Calculated properties

harmonic transition-state theory on RPBE//rev-vdW-DF2 predicts that the reaction CH3C(O)CC(CH3)O* → CH3CCC(CH3)O* + O* on Co/Si-terminated CoSi2(110) has a log₁₀(k_−1/s⁻¹), reverse step, per site with θ = 1 for each reacting adsorbate, T = 300 °C of -1.3.
TASK predicts that a Si vacancy near the interface between SiO2 and relaxed Si0.75Ge0.25(001) (3.8 Å into the Si0.75Ge0.25 from interface 1, at a site bonded to 1 Ge + 3 Si) (remark: one site in one model; shallow levels aren't counted; includes a wider rearrangement of the stack; the defect moves or rebonds away from this site) has a stable charge state q for EF anywhere in the Si0.75Ge0.25 band gap of 0.00 e.
rev-vdW-DF2 gives Rh in place of one Al atom in the top plane of the Al-terminated RuAl(100) surface a Rh height above the topmost atoms of the clean surface of 0.29 Å, a Δr(Rh) relative to the lattice site of 0.29 Å, a nearest-neighbor Rh–Ru distance of 2.65 Å, a nearest-neighbor Rh–Al distance of 2.87 Å, a Bader effective charge of Rh of -0.54 e and a largest host-lattice atomic displacement u_max of 0.15 Å.
DD-r²SCAN gives Sr on Hf's site next to interstitial Li in monoclinic HfO2 (space group P21/c) (net spin 0 μB at charge +1 and 1 μB at charge 0) (remark: one charge is never the lowest (negative U); such values missed their lab check) a classical (Franck-Condon) emission energy for radiative electron capture at charge +1 of 0.50 eV.
LDA predicts that BeO in the flat-layer P6_3/mmc-type hexagonal structure (planarity imposed), 16.7% of cation sites occupied by Zn (stress-free, one quasi-random Be40Zn8O48 cell) (remark: not checked against measurements) has a ΔE relative to wurtzite of 298.8 meV per formula unit.
rev-vdW-DF2//r²SCAN+rVV10 gives the reaction GeH4(g) → GeH3* + H* (dissociative adsorption; GeH3 goes to the In rest atom and H to the In adatom) at an adatom and the nearest rest atom (bare In and bare In) on clean (2×2)-reconstructed InN(0001) with indium adatoms (1.30 nm² cell) (remark: r2SCAN+rVV10 missed its lab check on barriers; its electronic state is in doubt; the path was followed in a higher electronic state; the surface has already gained unpaired spins) an activation energy with respect to the adsorbed reactant of 0.55 eV and an overall activation energy, largest rise from any state to a later one of 0.55 eV.
HSE06-D3//r²SCAN+rVV10 gives H2 adsorbed on bare GaN(10-10) (coverage 1.01 per nm², intact) (remark: not checked against measurements; at best metastable, as a reacted form is lower in r2SCAN+rVV10) an E_slab+ads − E_slab − E_ads,free of -0.19 eV.
transition-state theory on r²SCAN+rVV10 gives the etch step *WCl2 + *Cl → WCl3(g) (the W is an adatom, and takes Cl from the terrace) on W(110) with 0.9 Cl per nm² on its terrace (1.13 nm² cell) (remark: not checked against measurements; a higher saddle may lie on the way; the products lie above the transition state) a log10[k(25 °C)/s⁻¹] for crossing the barrier of -11.0, a log10[k(250 °C)/s⁻¹] for crossing the barrier of -0.6 and a log10[k(600 °C)/s⁻¹] for crossing the barrier of 4.9.
TASK gives C on O's site with added H near the interface of amorphous HfO2 on amorphous InGa3Zn2O8 (0.1 Å into the amorphous HfO2 from interface 1) (remark: one site in one model; a metastable level in HSE06; the glass itself may hold the carrier; includes a wider rearrangement of the stack; its depth differs with its charge; the same calculation in HSE06 missed its lab check) a defect level (+2/+1) above EV of a-InGa3Zn2O8 of 2.10 eV.
r²SCAN+rVV10//rev-vdW-DF2 predicts that the reaction MoH2Cp2* → MoHCp2* + H* on Si-terminated tetragonal MoSi2(112) precovered with 6.1 Cl per nm² (1.65 nm² cell) (remark: the same calculation in rev-vdW-DF2 missed its lab check on clean surfaces' barriers; the surface itself rearranges; the layer rearranges into a higher form than its reference, and a lower one may exist; the search may have missed a lower arrangement of the layer; may include a further rebuilding of the surface; getting through the layer probably has a higher barrier) has a transition-state energy referenced to the vapor-phase reactant of -0.61 eV.
B3LYP-D4/C-PCM gives the third transition state in the aqueous cleavage of the Ge-O bond of Ge(OH)3-OSiH3 (a cluster model of SiGe's oxide) by OH⁻ (4 further explicit waters, etchant at 1 mol/L, associative path; at this point: Ge-O breaks) an interatomic distance r(Ge-O) for the bond to the departing group of 2.590 Å and an absolute value of the imaginary frequency of 79 cm^-1.
r²SCAN+rVV10 predicts that the ligand transfer F* + Al(CH3)3 → CH3* + AlF(CH3)2, which hands CH3 to a top In atom (originally bonded to 3 O and 3 F; already with 2 CH3 in place of as many F; already 2.7 Å from its original site) on F-terminated bixbyite In2O3(111) (3.4 F nm⁻²) (1.78 nm² cell) (remark: other bonds change too) has a zero-point vibrational energy correction to the overall reaction energy, separated reactants to separated products of 0.03 eV.
DD-PBE0 on HSE06 geometries predicts that chromium incorporated on the titanium sublattice in anatase TiO2 (charge 0, spin 1, about C2v symmetry, nucleus: Cr with 6 O at 1.77 to 2.06 Å, part of the defect and with the most spin) (remark: not checked against measurements) has a nuclear quadrupole coupling e²qQ/h of ⁵³Cr of 25.3 MHz.
HSE06 gives near-interface W_Si in the Si4O5N2/Si(001) system (1.4 Å into the amorphous Si4O5N2 from interface 2, at a site bonded to 1 N + 3 O) (remark: one site in one model; this method missed its lab check) a defect level (+1/0) above EV of silicon of 0.65 eV, an Ec − E(+1/0), Si of 0.48 eV, a defect level (+1/0) above EV of a-Si4O5N2 of 2.91 eV and an energy from the +1/0 transition level up to the amorphous Si4O5N2 CBM of 3.10 eV.
RPBE on rescaled r²SCAN geometries gives Br at a vacancy trap on the Si sublattice of Ni2Si (space group Pnma) (Br next to 10 Ni, including the vacancy's formation, Br taken from HBr with release of H2, removed Si referred to the pure element) (remark: not checked against measurements) a heat of solution without zero-point correction of 4.86 eV and a dissolution energy with r2SCAN zero-point correction of 4.86 eV.
r²SCAN predicts that an O atom (bonded to 4 In at 2.15 to 2.63 Å) in amorphous In-Zn oxide (In:Zn = 5:1) (defect-free, quenched sample 5) (remark: such values missed their lab check; a learned potential made the glass) has a ¹⁷O NMR quadrupolar coupling parameter C_Q of 3.52 MHz and a ηQ of 0.79.
HSE06 ΔSCF on r²SCAN+rVV10 geometries predicts that a C atom (bonded to 3 H and C; one of 2 alike) of intact adsorbed acetylacetone (enol) on bare MgO (100) substrate (coverage 0.71 per nm²) (remark: not checked against measurements; at best metastable, as a reacted form is lower) has a core-level C 1s binding-energy shift relative to C bonded to 3 H and C in gaseous Hacac, a mean over 2 such atoms of -0.55 eV.
RPBE//rev-vdW-DF2 gives Rh(CH2CHCH2) on Al/Rh-terminated RhAl(110) in the presence of preadsorbed iodine (3.0 × 10¹⁴ atoms/cm²) (1.01 nm² cell) (remark: the same calculation in rev-vdW-DF2 missed its lab check on clean surfaces) a formation energy with Rh(s), CH4(g) and H2(g) as reference states of 3.42 eV and a change in E_ads with respect to the pristine surface (positive = less strongly bound) of -0.12 eV.
HSE06 predicts that an C atom in an interstitial position near the boundary between nitrided SiO2 and 4H-SiC polar faces (2.2 Å into the amorphous SiO2 from interface 2, the C face, (000-1), of 4H-SiC against nitrided SiO2, bonded to 1 O + 1 Si at charge +2, bonded to 1 O + 2 Si at charge -2) (remark: one site in one model; its rebonding leaves an atom further out short of a bond; the defect moves or rebonds away from this site) has a net spin moment of the cell at charge -2 of 0.00 Bohr magnetons, a d(C–O), shortest bond of the C atom, q = -2 of 1.454 Å and an atomic charge of C in the intrinsic atomic orbital basis, charge state -2 of -0.77 e.
HSE06 predicts that chromium incorporated on the hafnium sublattice in HfZrO4 (space group Pc) (net spin 2 μB at charge 0 and 3 μB at charge -1) (remark: the host also self-traps holes; such energies were too low in their lab check) has a vertical optical emission energy, defect to valence band, charge -1 before capture of 0.51 eV and a Franck-Condon photoionization energy for hole release from charge 0 of 3.02 eV.
harmonic transition-state theory on RPBE//rev-vdW-DF2 predicts that the reaction Hf(cyclo[CCHCHCHCH])(Cp)* → Hf(cyclo[CCHCHCHCH])* + (Cp)* on Hf/N-terminated HfN(100) (remark: DFT didn't follow the whole path) has a log10 of the forward rate coefficient in s⁻¹ at 200 °C of 0.4, a log10 of the forward rate coefficient in s⁻¹ at 300 °C of 2.5 and a log10 of the forward rate coefficient in s⁻¹ at 400 °C of 4.1.
rev-vdW-DF2 gives carbon adatom on the (100) surface of rhodium (remark: this method missed its lab check) a reaction energy of formation from gaseous CH4 and gaseous H2 of 0.63 eV.
r²SCAN predicts that O interstitial in amorphous Ga-Zn-O (Ga:Zn = 1:5) (at a site where it rests at charge 0 as a peroxide ion, with O bonded to Zn at 2.02 Å, Zn at 2.03 Å, Zn at 2.10 Å, and O bonded to Zn at 1.96 Å, Zn at 2.16 Å) (remark: a learned potential made the glass; not checked against measurements, and a related check on crystals missed; the RPA puts such levels lower in energy; one site in one model; a lower form exists; includes a lasting rearrangement of the glass) has a transition level ε(-2/0) measured down from the CBM of 0.93 eV.
TASK predicts that La on Hf's site near the interface of monoclinic HfO2(001) on amorphous SiO2 (0.9 Å into the monoclinic HfO2 from interface 2, at a site bonded to 7 O) (remark: one site in one model; a metastable level in HSE06; involves a charge at which the stack's own anions bond to each other; the same calculation in HSE06 missed its lab check) has an ε(+1/0) − E_VBM (monoclinic HfO2) of 0.61 eV.